{"compound": "HgIn4P4Te", "space_group": "R3m", "method": "PET-OMat-S (machine-learned potential)", "lowest q = 0 optical phonon frequency ν_opt (minus sign if imaginary) [cm^-1]": 20.20}
{"compound": "cubic Cr4NiGaS8", "space_group": "F-43m, cubic", "method": "MACE-MPA-0 (machine-learned potential)", "E_form [eV per atom]": -0.68}
{"compound": "orthorhombic MoIn2SbO8", "space_group": "Cmmm, orthorhombic", "method": "TASK", "maximum spin magnetic moment on a single atom [μ_B]": 0.955}
{"compound": "tetragonal CaSn2S3", "space_group": "I4/mmm, tetragonal", "method": "GGA-PBEsol", "bulk modulus K [GPa]": 60}
{"compound": "tetragonal Cr2Co3", "space_group": "I4/mmm, tetragonal", "method": "r²SCAN", "remark": "doubtful", "magnetic moment [μ_B/atom]": 0.50}
{"compound": "tetragonal RhNi2Cu2Al5", "space_group": "P4mm, tetragonal", "system": "(001) in-plane biaxial strain of +0.5%", "method": "r2SCAN+SOC", "remark": "doubtful", "energy difference ΔE with respect to the unstrained lattice [meV atom⁻¹]": 0.359}
{"compound": "tetragonal Hf2TaVCr8", "space_group": "P-4m2, tetragonal", "method": "HSE", "cell volume per atom [Å³ per atom]": 13.6}
{"compound": "orthorhombic Sr2GeO4", "space_group": "Ama2, orthorhombic", "method": "HLE16", "calculated lowest direct band-gap energy E_dir [eV]": 5.037}